Simulation summary

Task: estimate the PBE result for BaCaTi2O6 (P4/mmm).
Answer: volume 12.3 Å³/atom

Q: What does PBEsol give for orthorhombic VNbO4 (Cmmm) (-3% uniaxial strain along [100])?
A: The computed energy band gap is 0.00 eV.

Task: estimate the PBE result for orthorhombic Be2Cd2Se3Te (Pmm2).
Answer: D_calc 5.167 g/cm3, mean nearest-neighbour distance 2.410 Å, lattice parameter along the a axis 4.008 Å, b-axis length 8.114 Å, unit-cell edge length c 6.001 Å and average of the 4 shortest interatomic distances from the Be site 2.355 Å

Q: What does PBE give for magnetite (Fe3O4) (Fd-3m) (-2.4% biaxial strain in the (001) plane) (remark: not the ground state)?
A: The computed energy band gap is 0.00 eV.

Task: estimate the PBE result for orthorhombic CoFe2Ni (Pmm2) (remark: doubtful).
Answer: Fermi velocity averaged over the Fermi surface 2.409 10⁵ m/s

Q: What does r2SCAN+D3(BJ) give for CaMg2Bi2 (P-3m1) (-1.5% uniaxial strain along [0001])?
A: The conduction-band effective mass is 0.29 m_0.

Q: What does r2SCAN give for LiCdAuSn (F-43m)?
A: The volume is 19.2 Å³/atom.

Q: What does r2SCAN give for tetragonal Sn2CGe (P-4m2) (at 3 GPa)?
A: The lowest ω_opt(Γ) (< 0 if imaginary) is 74.87 cm-1.

Task: estimate the PET-OMat-S (machine-learned potential) result for Mn2Cu2GeSb (Pmm2).
Answer: E_f 0.07 eV atom⁻¹

Task: estimate the HSE03 result for orthorhombic PZT 50/50 (Pmm2) (-0.5% biaxial strain in the (001) plane).
Answer: computed direct band gap 3.385 eV

Q: What does PBE+D3(BJ) give for hexagonal BiVTe4 (P-6m2) (on the lattice of BiTaTe4)?
A: The computed energy band gap is 0.00 eV.

Q: What does HSE06@PBE give for rhombohedral AsSbSeTe2 (R3m) (remark: doubtful: the step to a band edge, which was taken from another method's bands, may not hold here)?
A: The computed direct band gap is 0.252 eV.